Calculated properties

[HISS] Cs2AgCl7 (I4/mmm), (010) slab, 7.6 Å film: computed smallest valence-to-conduction band gap at the same k-point = 2.394 eV
[SCAN+rVV10] GaO (Immm), (010) slab, 6.0 Å film: computed smallest valence-to-conduction band gap at the same k-point = 2.336 eV
[WC] Ca2NH (Fd-3m): computed smallest valence-to-conduction band gap at the same k-point = 1.670 eV
[hybrid DFT (HSE06)] Rb2CaBr4 (C2/m), (100) surface, 12.2 Å film: computed smallest valence-to-conduction band gap at the same k-point = 5.234 eV
[hybrid DFT (HSE06)] Li5NBr2 (Immm), (010) surface, 12.0 Å film: computed smallest valence-to-conduction band gap at the same k-point = 2.256 eV
[DFT (LDA)] Cs2CaCd2S4 (C2/m), (010) surface, 6.3 Å film (remark: doubtful: the cell's symmetry or starting geometry may have kept it from a lower structure): computed smallest valence-to-conduction band gap at the same k-point = 0.878 eV
[PBEsol+D3(BJ)] SbSeCl (C2/m): computed smallest valence-to-conduction band gap at the same k-point = 1.319 eV
[hybrid DFT (HSE06)] Pb2SnSTe2 (P-3m1), (11-20) surface, 4.4 Å film: computed smallest valence-to-conduction band gap at the same k-point = 1.755 eV
[HSE12s+SOC] double perovskite Sr2LuBiO6, (010) slab, 5.9 Å film: computed smallest valence-to-conduction band gap at the same k-point = 2.930 eV
[DFT (LDA)] CdIn4As4Se (R3m), (11-20) slab, 4.3 Å film: computed smallest valence-to-conduction band gap at the same k-point = 1.466 eV
[HISS+SOC] Bi2InS4I (C2/m): computed smallest valence-to-conduction band gap at the same k-point = 1.715 eV
[DFT (LDA)] Pb3SnSe4 (I4/mmm), (100) slab, 6.1 Å film: computed smallest valence-to-conduction band gap at the same k-point = 1.121 eV